Calculated properties

Within PBEsol + Boltzmann transport, fcc Al(100) with a thin melt-quenched TiN overlayer (overlayer of 44 atoms/nm², configurational average (n = 2), 128 Å² surface supercell) (remark: the same calculation in r2SCAN missed its lab check; a learned potential made the layer; so thin a layer can crystallize, which makes the result depend on the cell) is found to have a diffuse scattering fraction 1 - p (0 for specular scattering) of 0.877 and a (ρ − ρ_bulk)·d per surface of a thick film of 9.28 μΩ cm nm.
Within LAK + Boltzmann transport, Al-terminated θ-CuAl2(001) with one adsorbed F atom per cell (144 Å² surface cell) (remark: the same calculation in r2SCAN missed its lab check on pure metals) is found to have a diffuse scattering fraction 1 - p (0 for specular scattering) of 0.277, a (ρ − ρ_bulk)·d per surface of a thick film of 5.61 μΩ cm nm, a diffuse electron scattering cross section per defect of 14.1 Å² and an increase in ρt over the clean surface, normalized to 1 defect per nm² of 2.84 μΩ cm nm.
Within LAK + Boltzmann transport, Al-terminated RuAl(210) surface, CsCl structure type, atomically flat and clean (p(1×1) cell) (remark: the same calculation in r2SCAN missed its lab check on pure metals) is found to have a diffuse scattering fraction 1 - p (0 for specular scattering) of 0.567, a current-direction-averaged slope of film resistivity versus inverse thickness per surface, thick-film limit of 5.73 μΩ cm nm, a resistivity size-effect coefficient per surface, Δρ × t, thick-film limit, transport along [001] of 0.85 μΩ cm nm, a resistivity size-effect coefficient per surface, Δρ × t, thick-film limit, transport along [1-20] of 10.54 μΩ cm nm, a degree of diffuse electron scattering 1 - p without relaxation (0 when purely specular) of 0.590 and a resistivity increase due to surface scattering times film thickness, per surface, for thick films with specularity set to zero of 10.10 μΩ cm nm.
the (110) surface of fluorite AuAl2 with one F adatom per cell (in-plane cell area 153 Å²) was studied in PBEsol+SOC + Boltzmann transport (remark: the same calculation in r2SCAN missed its lab check on pure metals; the bare face reconstructs in this cell), where its diffuse scattering fraction 1 - p (0 for specular scattering) equals 0.381, its current-direction-averaged slope of film resistivity versus inverse thickness per surface, thick-film limit equals 7.59 μΩ cm nm, its resistivity size-effect coefficient per surface, Δρ × t, thick-film limit, transport along [1-10] equals 6.18 μΩ cm nm, its resistivity size-effect coefficient per surface, Δρ × t, thick-film limit, transport along [001] equals 9.07 μΩ cm nm, its diffuse electron scattering cross section per defect equals 16.7 Å² and its increase in ρt over the clean surface, normalized to 1 defect per nm² equals 3.34 μΩ cm nm.
Within r2SCAN + Boltzmann transport, the Al-terminated (111) surface of CsCl-type NiAl with one H adatom per supercell (in-plane cell area 128 Å²) (remark: this method missed its lab check on pure metals) is found to have a diffuse scattering fraction 1 - p (0 for specular scattering) of 0.757, a (ρ − ρ_bulk)·d per surface of a thick film of 11.95 μΩ cm nm, a diffuse electron scattering cross section per defect of -2.3 Å² and an increase in ρt over the clean surface, normalized to 1 defect per nm² of -0.37 μΩ cm nm.
Si-terminated fluorite NiSi2(111) under a graphene monolayer (cut with its top layer 0.78 Å above the next (Ni) layer, 151 Å² surface cell) was studied in r2SCAN + Boltzmann transport (remark: this method missed its lab check on pure metals), where its diffuse scattering fraction 1 - p (0 for specular scattering) equals 0.495 and its (ρ − ρ_bulk)·d per surface of a thick film equals 15.02 μΩ cm nm.
Within PBEsol + Boltzmann transport, bcc molybdenum with its (110) face coated by a thin layer of melt-quenched SiO2 (overlayer of 40 atoms/nm², configurational average (n = 2), 112 Å² surface supercell) (remark: the same calculation in r2SCAN missed its lab check; a learned potential made the layer) is found to have a diffuse scattering fraction 1 - p (0 for specular scattering) of 0.731, a current-direction-averaged slope of film resistivity versus inverse thickness per surface, thick-film limit of 7.50 μΩ cm nm, a resistivity size-effect coefficient per surface, Δρ × t, thick-film limit, transport along [001] of 8.67 μΩ cm nm and a resistivity size-effect coefficient per surface, Δρ × t, thick-film limit, transport along [1-10] of 6.31 μΩ cm nm.
hcp Ru(10-10) under a thin melt-quenched TiN layer (layer of 43 atoms per nm², mean of 2 samples, cut with its top layer 0.78 Å above the next, 92 Å² surface cell) was studied in r2SCAN + Boltzmann transport (remark: this method missed its lab check; a learned potential made the layer; so thin a layer can crystallize, which makes the result depend on the cell; a lower electronic state was found but not used), where its diffuse scattering fraction 1 - p (0 for specular scattering) equals 0.711, its current-direction-averaged slope of film resistivity versus inverse thickness per surface, thick-film limit equals 4.81 μΩ cm nm, its resistivity size-effect coefficient per surface, Δρ × t, thick-film limit, transport along [1-210] equals 6.23 μΩ cm nm and its resistivity size-effect coefficient per surface, Δρ × t, thick-film limit, transport along [0001] equals 3.38 μΩ cm nm.
Within LAK + Boltzmann transport, the mixed molybdenum/silicon-terminated (100) surface of the A15 compound Mo3Si after adsorption of one C atom per simulation cell (in-plane cell area 95 Å²) (remark: the same calculation in r2SCAN missed its lab check on pure metals) is found to have a diffuse scattering fraction 1 - p (0 for specular scattering) of 0.587, a current-direction-averaged slope of film resistivity versus inverse thickness per surface, thick-film limit of 11.82 μΩ cm nm, a Δρ·d per surface (thick-film limit, current along the less resistive of two orthogonal surface axes) of 11.81 μΩ cm nm, an excess resistivity–thickness product per surface of a thick film for transport along the more resistive of two orthogonal surface directions of 11.83 μΩ cm nm, a diffuse electron scattering cross section per defect of 46.5 Å² and an increase in ρt over the clean surface, normalized to 1 defect per nm² of 9.36 μΩ cm nm.
fcc rhodium (100) surface with 7.8 fluorine atoms per square nanometer, deposited at random sites and annealed (mean over 2 configurations, 116 Å² surface unit cell) was studied in r2SCAN + Boltzmann transport (remark: this method missed its lab check), where its diffuse scattering fraction 1 - p (0 for specular scattering) equals 0.866 and its (ρ − ρ_bulk)·d per surface of a thick film equals 5.76 μΩ cm nm.
hcp Ru(0001) roughened by a half-monolayer strip of its own atoms between two straight steps (steps about 14.1 Å apart, 76 Å² surface cell) was studied in r2SCAN + Boltzmann transport (remark: this method missed its lab check), where its diffuse scattering fraction 1 - p (0 for specular scattering) equals 0.452, its current-direction-averaged slope of film resistivity versus inverse thickness per surface, thick-film limit equals 3.23 μΩ cm nm, its product of film thickness and extra resistivity from each surface of a thick film, in the [11-20] direction along the step edges equals 1.88 μΩ cm nm and its (ρ − ρ_bulk)·t per surface of a thick film (current along [1-100], ⊥ steps) equals 4.60 μΩ cm nm.
C54 TiSi2(001) with a flat, clean surface (primitive surface cell, with a the shortest axis and c the longest) was studied in PBEsol + Boltzmann transport (remark: the same calculation in r2SCAN missed its lab check on pure metals; the bare face reconstructs in a wider cell), where its diffuse scattering fraction 1 - p (0 for specular scattering) equals 0.096, its current-direction-averaged slope of film resistivity versus inverse thickness per surface, thick-film limit equals 1.59 μΩ cm nm, its resistivity size-effect coefficient per surface, Δρ × t, thick-film limit, transport along [100] equals 1.07 μΩ cm nm, its resistivity size-effect coefficient per surface, Δρ × t, thick-film limit, transport along [010] equals 2.11 μΩ cm nm, its degree of diffuse electron scattering 1 - p without relaxation (0 when purely specular) equals 0.085 and its resistivity increase due to surface scattering times film thickness, per surface, for thick films with specularity set to zero equals 16.49 μΩ cm nm.
Si-terminated MnP-type NiSi(100) with a flat, clean surface (cut with its top layer 0.73 Å above the next (Si) layer, primitive surface cell) was studied in r2SCAN + Boltzmann transport (remark: this method missed its lab check on pure metals), where its diffuse scattering fraction 1 - p (0 for specular scattering) equals 0.327, its current-direction-averaged slope of film resistivity versus inverse thickness per surface, thick-film limit equals 7.78 μΩ cm nm, its resistivity size-effect coefficient per surface, Δρ × t, thick-film limit, transport along [010] equals 9.91 μΩ cm nm, its resistivity size-effect coefficient per surface, Δρ × t, thick-film limit, transport along [001] equals 5.67 μΩ cm nm, its degree of diffuse electron scattering 1 - p without relaxation (0 when purely specular) equals 0.446 and its resistivity increase due to surface scattering times film thickness, per surface, for thick films with specularity set to zero equals 23.83 μΩ cm nm.
CsCl-type ScAl(110) roughened by 0.5 monolayer of its own atoms on random lattice sites (mean of 2 samples, 128 Å² surface cell) was studied in LAK + Boltzmann transport (remark: the same calculation in r2SCAN missed its lab check on pure metals; the bare face reconstructs in this cell), where its diffuse scattering fraction 1 - p (0 for specular scattering) equals 0.539, its current-direction-averaged slope of film resistivity versus inverse thickness per surface, thick-film limit equals 20.73 μΩ cm nm, its resistivity size-effect coefficient per surface, Δρ × t, thick-film limit, transport along [001] equals 22.73 μΩ cm nm and its resistivity size-effect coefficient per surface, Δρ × t, thick-film limit, transport along [1-10] equals 18.78 μΩ cm nm.
fcc Ir(111) roughened by 0.75 monolayer of its own atoms on random lattice sites (mean of 2 samples, 102 Å² surface cell) was studied in PBEsol+SOC + Boltzmann transport (remark: the same calculation in r2SCAN missed its lab check), where its diffuse scattering fraction 1 - p (0 for specular scattering) equals 0.826 and its (ρ − ρ_bulk)·d per surface of a thick film equals 5.15 μΩ cm nm.
Pmmn Cu3Al(100) with 16.3 O atoms per nm², deposited at random and annealed (mean of 2 samples, 92 Å² surface cell, with the a axis shorter than b) was studied in PBEsol + Boltzmann transport (remark: the same calculation in r2SCAN missed its lab check on pure metals), where its diffuse scattering fraction 1 - p (0 for specular scattering) equals 0.757, its current-direction-averaged slope of film resistivity versus inverse thickness per surface, thick-film limit equals 12.21 μΩ cm nm, its resistivity size-effect coefficient per surface, Δρ × t, thick-film limit, transport along [001] equals 11.55 μΩ cm nm and its resistivity size-effect coefficient per surface, Δρ × t, thick-film limit, transport along [010] equals 12.87 μΩ cm nm.
Within PBEsol + Boltzmann transport, fluorite PtAl2(110) roughened by a half-monolayer strip of its own atoms between two straight steps (step-step distance approx. 11.8 Å, in-plane cell area 99 Å²) (remark: the same calculation in r2SCAN missed its lab check on pure metals) is found to have a diffuse scattering fraction 1 - p (0 for specular scattering) of 0.610, a current-direction-averaged slope of film resistivity versus inverse thickness per surface, thick-film limit of 8.84 μΩ cm nm, a product of film thickness and extra resistivity from each surface of a thick film, in the [1-10] direction along the step edges of 5.99 μΩ cm nm and a (ρ − ρ_bulk)·t per surface of a thick film (current along [001], ⊥ steps) of 11.71 μΩ cm nm.
Within PBEsol + Boltzmann transport, F adsorbed on L1_2-Al3Zr(111) (one atom per surface cell) (in-plane cell area 116 Å²) (remark: the same calculation in r2SCAN missed its lab check on pure metals; a wider cell would probably scatter more) is found to have a diffuse scattering fraction 1 - p (0 for specular scattering) of 0.587, a (ρ − ρ_bulk)·d per surface of a thick film of 10.12 μΩ cm nm, a diffuse electron scattering cross section per defect of 8.5 Å² and an increase in ρt over the clean surface, normalized to 1 defect per nm² of 1.47 μΩ cm nm.
(010) face of MnP-type PtSi with an isolated Cl adatom in each surface cell (in-plane cell area 134 Å²) was studied in PBEsol + Boltzmann transport (remark: the same calculation in r2SCAN missed its lab check on pure metals), where its diffuse scattering fraction 1 - p (0 for specular scattering) equals 0.530, its current-direction-averaged slope of film resistivity versus inverse thickness per surface, thick-film limit equals 15.85 μΩ cm nm, its resistivity size-effect coefficient per surface, Δρ × t, thick-film limit, transport along [100] equals 17.36 μΩ cm nm, its resistivity size-effect coefficient per surface, Δρ × t, thick-film limit, transport along [001] equals 14.42 μΩ cm nm, its diffuse electron scattering cross section per defect equals 31.7 Å² and its increase in ρt over the clean surface, normalized to 1 defect per nm² equals 9.48 μΩ cm nm.
Within PBEsol+SOC + Boltzmann transport, bcc W(100) with one surface W vacancy per cell (161 Å² surface cell) (remark: the same calculation in r2SCAN missed its lab check; the bare face reconstructs in this cell) is found to have a diffuse scattering fraction 1 - p (0 for specular scattering) of 0.619, a (ρ − ρ_bulk)·d per surface of a thick film of 12.51 μΩ cm nm, a diffuse electron scattering cross section per defect of 31.4 Å² and an increase in ρt over the clean surface, normalized to 1 defect per nm² of 6.34 μΩ cm nm.
D022 Al3Hf(112) roughened by a half-monolayer strip of its own atoms between two straight steps (step-step distance approx. 11.1 Å, in-plane cell area 116 Å²) was studied in PBEsol+SOC + Boltzmann transport (remark: the same calculation in r2SCAN missed its lab check on pure metals), where its diffuse scattering fraction 1 - p (0 for specular scattering) equals 0.665, its current-direction-averaged slope of film resistivity versus inverse thickness per surface, thick-film limit equals 17.78 μΩ cm nm, its product of film thickness and extra resistivity from each surface of a thick film, in the [11-1] direction along the step edges equals 18.09 μΩ cm nm and its (ρ − ρ_bulk)·t per surface of a thick film (current along [1-10], ⊥ steps) equals 17.46 μΩ cm nm.
Si-terminated fluorite NiSi2(111) under a thin melt-quenched TiN layer (coverage 44 atoms/nm², average of 2 configurations, as-cut spacing of 0.78 Å between the top substrate layer and the next (Ni) layer, 151 Å² surface cell) was studied in PBEsol + Boltzmann transport (remark: the same calculation in r2SCAN missed its lab check on pure metals; a learned potential made the layer; so thin a layer can crystallize, which makes the result depend on the cell), where its diffuse scattering fraction 1 - p (0 for specular scattering) equals 0.772 and its (ρ − ρ_bulk)·d per surface of a thick film equals 21.87 μΩ cm nm.
fluorite-structured CoSi2(111)-Si surface with 1 S adatom/cell (slab cut with (Co) as the second layer, 0.77 Å beneath the top one, surface area per cell 147 Å²) was studied in LAK + Boltzmann transport (remark: the same calculation in r2SCAN missed its lab check on pure metals), where its diffuse scattering fraction 1 - p (0 for specular scattering) equals 0.555, its (ρ − ρ_bulk)·d per surface of a thick film equals 10.57 μΩ cm nm, its diffuse electron scattering cross section per defect equals 37.7 Å² and its increase in ρt over the clean surface, normalized to 1 defect per nm² equals 7.18 μΩ cm nm.
Within r2SCAN + Boltzmann transport, thin Al layer, melted and quenched, on top of an fcc-Cu(100) surface (overlayer of 26 atoms/nm², configurational average (n = 2), 102 Å² surface supercell) (remark: this method missed its lab check; a learned potential made the layer; so thin a layer can crystallize, which makes the result depend on the cell) is found to have a diffuse scattering fraction 1 - p (0 for specular scattering) of 0.387 and a (ρ − ρ_bulk)·d per surface of a thick film of 4.42 μΩ cm nm.